Simulation summary

We ran r²SCAN on H interstitial near the amorphous Y2O3/amorphous SiO2 interface (1.3 Å into the amorphous SiO2 from interface 1, bonded to 1 O at charge +1, bonded to 1 Si at charge -1) (remark: one site in one model; shallow levels aren't counted; includes a wider rearrangement of the stack) and found that its stable charge with the Fermi level at the VBM of amorphous Y2O3 is 1 e and its stable charge with the Fermi level at the CBM of amorphous Y2O3 is -1 e.